{"compound": "Ti2S3", "space_group": "Cc", "method": "r²SCAN", "total magnetic moment per atom [Bohr magnetons per atom]": 0.00}
{"compound": "Fe2(SeO4)3", "space_group": "P2_1/c", "method": "r²SCAN+U", "total magnetic moment per atom [Bohr magnetons per atom]": 0.00}
{"compound": "CaCo2As2", "space_group": "P4/nmm", "method": "r²SCAN", "total magnetic moment per atom [Bohr magnetons per atom]": 0.00}
{"compound": "Mn2FeF8", "space_group": "I-42m", "method": "r²SCAN+U", "total magnetic moment per atom [Bohr magnetons per atom]": 0.36}
{"compound": "CoCuGa2", "space_group": "P4/mmm", "method": "r²SCAN", "total magnetic moment per atom [Bohr magnetons per atom]": 0.00}
{"compound": "Ba2SrBiO6", "space_group": "R-3", "method": "r²SCAN", "total magnetic moment per atom [Bohr magnetons per atom]": 0.10}
{"compound": "CsReF6", "space_group": "R-3", "method": "r²SCAN", "total magnetic moment per atom [Bohr magnetons per atom]": 0.25}
{"compound": "K3Ce2HfSe6", "space_group": "C2/m", "method": "r²SCAN+rVV10", "total magnetic moment per atom [Bohr magnetons per atom]": 0.00}
{"compound": "Cs4LiPu3O12", "space_group": "I4/m", "method": "r²SCAN+U", "total magnetic moment per atom [Bohr magnetons per atom]": 0.25}
{"compound": "Ba2Sr6Ag", "space_group": "Fm-3m", "method": "r²SCAN", "total magnetic moment per atom [Bohr magnetons per atom]": 0.04}
{"compound": "V2Ni12P7", "space_group": "P-6", "method": "r²SCAN", "total magnetic moment per atom [Bohr magnetons per atom]": 0.00}
{"compound": "TiV2Pd9", "space_group": "P4/mmm", "method": "r²SCAN", "total magnetic moment per atom [Bohr magnetons per atom]": 0.00}
{"compound": "Rb2NaMoF6", "space_group": "Fm-3m", "method": "r²SCAN+U", "total magnetic moment per atom [Bohr magnetons per atom]": 0.30}
{"compound": "La6NiBi2", "space_group": "P-62m", "method": "r²SCAN+rVV10", "total magnetic moment per atom [Bohr magnetons per atom]": 0.12}
{"compound": "YbNbF7", "space_group": "P2_1/m", "method": "r²SCAN", "total magnetic moment per atom [Bohr magnetons per atom]": 0.00}
{"compound": "Mn2HfWO8", "space_group": "Cmmm", "method": "r²SCAN+U", "total magnetic moment per atom [Bohr magnetons per atom]": 0.00}
{"compound": "RhTiRuO6", "space_group": "P-31c", "method": "r²SCAN", "total magnetic moment per atom [Bohr magnetons per atom]": 0.00}
{"compound": "NaCeTeSe", "space_group": "R3m", "method": "r²SCAN+rVV10", "total magnetic moment per atom [Bohr magnetons per atom]": 0.00}
{"compound": "Zr4Fe", "space_group": "I4/m", "method": "r²SCAN", "total magnetic moment per atom [Bohr magnetons per atom]": 0.00}
{"compound": "La6Pt3Ag", "space_group": "P2_1/m", "method": "r²SCAN", "total magnetic moment per atom [Bohr magnetons per atom]": 0.04}
{"compound": "CoIrZnGa", "space_group": "F-43m", "method": "r²SCAN", "total magnetic moment per atom [Bohr magnetons per atom]": 0.00}
{"compound": "La6CoTe2", "space_group": "P-62m", "method": "r²SCAN+rVV10", "total magnetic moment per atom [Bohr magnetons per atom]": 0.00}
{"compound": "Rb2PuI2Br4", "space_group": "C2/m", "method": "r²SCAN+rVV10", "total magnetic moment per atom [Bohr magnetons per atom]": 0.00}
{"compound": "Fe5Pt3", "space_group": "C2/m", "method": "r²SCAN", "total magnetic moment per atom [Bohr magnetons per atom]": 2.06}